P on Si's site next to interstitial C in 4H-SiC in P63mc (in its lowest form at each charge) was studied in hybrid DFT (HSE06) (remark: not checked against measurements), where its transition level ε(0/-) measured from the VBM equals 2.01 eV, its dε(0/-1)/dP, referenced to the VBM equals 3 meV/GPa and its d(E$_{C}$ − E$_{T}$)/dp, 0/-1 level equals -1 meV/GPa.

The C-Li pair (C$_{O}$–Li$_{i}$) in alpha-quartz SiO$_{2}$ (in its lowest form at each charge) was studied in DFT (r2SCAN) (remark: not checked against measurements), where its transition level ε(0/-) measured from the VBM equals 3.52 eV, its dε(0/-1)/dP, referenced to the VBM equals 12 meV/GPa and its d(E$_{C}$ − E$_{T}$)/dp, 0/-1 level equals 81 meV/GPa.

gold ad-atom on a free-standing BiOCl sheet one layer thick was studied in r²SCAN+rVV10 + spin-orbit coupling (remark: the same atoms are lower as another defect; such values missed their lab check), where its transition level ε(+/-) measured from the VBM equals 2.63 eV, its transition level ε(+/-) measured down from the CBM equals 0.22 eV and its Fermi-level position of the +1/-1 charge-state transition, with the vacuum level as zero equals -5.11 eV.

Within DD-RSH-CAM, interstitial Pt in ferroelectric LiNbO3 in R3c (remark: a lower state may be missing; spin-orbit coupling matters here, and is left out; less sure for a partly filled d or f shell; the guest may have taken a host atom's site; this method missed its lab check) is found to have a transition level ε(5+/4+) measured from the VBM of 1.49 eV, a transition level ε(5+/4+) measured down from the CBM of 4.70 eV, a transition level ε(2+/0) measured from the VBM of 4.22 eV and a transition level ε(2+/0) measured down from the CBM of 1.97 eV.

Within PBEsol on r²SCAN geometries, an extra Ag atom in silicon-rich hydrogenated amorphous silicon nitride (SiN:H) with 13% H (mean over cells' lowest sites) (remark: not checked against measurements; the glass is a bond-switching model) is found to have a transition level ε(+/-) measured from the VBM of 0.98 eV.

A Sc substitutional on Sn (ScSn) in α-SnO was studied in DD-RSH-CAM + a hydrogenic model with r²SCAN's band mass (remark: an unsure finite-size correction; less sure for a partly filled d or f shell; the host's gap may be too wide; this method missed its lab check), where its transition level ε(+/0) measured from the VBM equals 0.55 eV.

Within r²SCAN+rVV10 + spin-orbit coupling, Nb substituting for W next to C substituting for S in free-standing single-layer 2H-WS$_{2}$ (remark: such values missed their lab check) is found to have a transition level ε(-/2-) measured from the VBM of 2.08 eV, a transition level ε(-/2-) measured down from the CBM of -0.37 eV and a Fermi-level position of the -1/-2 charge-state transition, with the vacuum level as zero of -3.65 eV.

Cu on Cd's site in Mg3CdTe4 in P-43m (an ordered alloy) was studied in G₀W₀@r²SCAN + r²SCAN+rVV10 relaxation energies (remark: spin-orbit coupling matters here, and is left out; less sure for a partly filled d or f shell; the host's gap may be too narrow; not converged with the cell's size; not checked against measurements), where its transition level ε(0/-) measured from the VBM equals 1.14 eV.